First-principles data

crystal; space group; case; method; theoretical smallest direct gap [eV]; measured
YSbS3; P21/m; (010) surface, 10.1 Å film; HSE; 2.203; -
AgCd2AlSe4; I-42m; -; HSE; 1.810; -
MgZn2S2Se(010); Imm2; 11.8 Å thick film; r2SCAN+D3(BJ)-ATM; 2.763; -
CdZn2STe2(11-20); P3m1; 8.5 Å thick film; HSE12; 2.783; -
CdZn3S2Te2; P3m1; -; r²SCAN; 0.827; -
Mg2CdZnO4; Cm; -; HSE; 2.769; -
FrGaP; Immm; (100) surface, 3.9 Å film; HSE; 2.179; -
ZrSnSe4; Cmc21; two-dimensional structure, 2 layers thick; MS-PBEl; 0.856; -
ordered W0.5Mo0.5O3; Pm; two-dimensional structure, number of layers: 1; DFT-LDA; 2.183; -
Ag2SO3; P21/c; (001) surface, 9.4 Å film; WC; 3.010; bulk Ag2SO3 (P21/c): optical gap 3.31 eV (powder, UV-vis diffuse reflectance)
Li2ThBr6; P-31m; -; MVS; 4.759; -
RbHg2InTe4(010); I222; 13.2 Å thick film; HISS+SOC; 2.567; -
β-LAH(001); -; 13.0 Å thick film; HSEsol; 5.158; -
Tl2TiCl2Br4(001); C2/m; 11.7 Å thick film; r2SCAN+rVV10+SOC; 1.901; -
KCuTe; -; (11-20)-oriented film, about 11 Å thick, orientation given in the ordered crystal's axes, with cesium in place of the outermost potassium; DFT-LDA; 1.615; -
InSe3; P1; two-dimensional structure, 2 layers thick; mTASK; 1.799; -